At the MS2 level, the (110) face of cubic BN (boron nitride) (F-43m, No. 216) (thickness t = 6.4 Å) shows a calculated energy gap of 2.64 eV. As measured, bulk BN (zinc blende, F-43m) has a band gap of 6.1 eV (indirect).
According to DFT (PBEsol), hexagonal WPdSi (P-62m, No. 189) has a mass density of 12.45 g/cm³, an average nearest-neighbour interatomic distance of 2.422 Å, a lattice parameter along the a axis of 6.163 Å, a c-axis lattice parameter of 3.872 Å and a mean bond length at the Si site for 3-fold coordination of 2.385 Å.
According to HSE06@PBE, a 2D form of monoclinic PbSnI4 (P2/m, No. 10) (1L nanosheet) has a calculated lowest direct bandgap of 3.231 eV.
According to DFT (PBEsol), the (100) face of orthorhombic In3N2As (Imm2, No. 44) (thickness t = 5.6 Å) has a calculated energy gap of 0.58 eV.